According to DFT-PBEsol, a (10-10)-oriented hexagonal close-packed Os surface (14.2 Å thick film) has a mean distance to the nearest neighbour of 2.646 Å, a distance between the film's outermost nuclei of 12.37 Å and a shortest distance between two atoms of 2.618 Å.
At the DFT (LDA) level, the (100) surface of Ga2Te5 (space group I4/m) (7.9 Å film) shows an ionization energy of 5.6 eV.
At the DFT-PBEsol level, a (001)-oriented FeB-type TiSi surface (5.0 Å thick film) shows a density of states within about 0.2 eV of the Fermi level of 1.253 states/eV per atom.
According to DFT (LDA), a (010)-oriented Ta₃CN₂ surface (space group Amm2) (4.6 Å thick film) has a density of states within about 0.2 eV of the Fermi level of 1.063 states/eV per atom.